DFT results

Task: estimate the PET-MAD-S 1.6 (machine-learned potential) result for TiTa (P-6m2).
Answer: ΔE_f 0.12 eV per atom

Q: What does SevenNet-0 (machine-learned potential) give for LiSbSe2 (R-3m)?
A: The ΔE_f is -0.64 eV per atom.

Q: What does r2SCAN give for W3Sb7 (Im-3m)?
A: The ΔE_f is 0.20 eV per atom.

Task: estimate the r2SCAN result for GeSnC (P3m1).
Answer: ΔE_f 1.51 eV per atom

Q: What does rev-vdW-DF2 give for CuFeSeTe (Pmm2)?
A: The ΔE_f is -0.13 eV per atom.

Task: estimate the PBEsol result for a free-standing 2D crystal of ordered AlSe0.5S0.5.
Answer: ΔE_f -0.75 eV per atom

Task: estimate the PBEsol result for ordered KTa0.5Nb0.5Se3 (Pmm2) (remark: doubtful: it includes the strain energy of another functional's geometry).
Answer: ΔE_f -0.73 eV per atom

Task: estimate the PBE+D3(BJ) result for InVP2Br2 (P-6m2).
Answer: ΔE_f -0.40 eV per atom

Q: What does PBE+U give for MnFeNi4O8 (F-43m)?
A: The ΔE_f is -1.34 eV per atom.

Q: What does PET-OMAD-S (machine-learned potential) give for ordered W0.375Mo0.625N (P-6m2)?
A: The ΔE_f is -0.52 eV per atom.

Q: What does PBEsol give for Fe3Co2Pt (P4/mmm)?
A: The ΔE_f is -0.04 eV per atom.

Q: What does r2SCAN give for TiMo2SiC4 (P3m1) (ordering with P3m1 symmetry, 10% of pairs unlike)?
A: The ΔE_f is 0.11 eV per atom.

Task: estimate the PBE+D3(BJ) result for ordered ReS1.5Te0.5 (P3m1).
Answer: ΔE_f -0.23 eV per atom

Task: estimate the SevenNet-l3i5 (machine-learned potential) result for HfNbO4 (Pc).
Answer: ΔE_f -2.92 eV per atom

Q: What does r2SCAN give for AuScTe2 (P-3m1)?
A: The ΔE_f is -0.78 eV per atom.

Q: What does LDA give for ordered HfSn0.5Ge0.5O4 (P2/m) (remark: doubtful: it includes the strain energy of another functional's geometry)?
A: The ΔE_f is -2.88 eV per atom.

Q: What does MACE-MPA-0 (machine-learned potential) give for BaCa2PbSe (P4/mmm)?
A: The ΔE_f is -0.90 eV per atom.

As measured, V2C (phase not stated) has a formation enthalpy of -147.4 kJ/mol.
Q: What does AM05 give for V2C (P-3m1) (remark: doubtful: it includes the strain energy of another functional's geometry)?
A: The ΔE_f is -0.53 eV per atom.

Q: What does PBEsol give for LaAuGa3 (I-4m2) (remark: doubtful: it includes the strain energy of another functional's geometry)?
A: The ΔE_f is -0.67 eV per atom.

Task: estimate the PET-OMAD-S (machine-learned potential) result for Li2PtCd (F-43m).
Answer: ΔE_f -0.42 eV per atom

Task: estimate the LDA result for SnTaMoSe6 (P3m1) (remark: doubtful: it includes the strain energy of another functional's geometry).
Answer: ΔE_f -0.45 eV per atom

Task: estimate the PBE+U result for KCoGaF6 (Imma).
Answer: ΔE_f -2.81 eV per atom

Q: What does vdW-DF give for Zr2S2SeTe (P3m1)?
A: The ΔE_f is -1.31 eV per atom.

Task: estimate the MACE-MPA-0 (machine-learned potential) result for HoIr2Sn2 (I4/mmm).
Answer: ΔE_f -0.39 eV per atom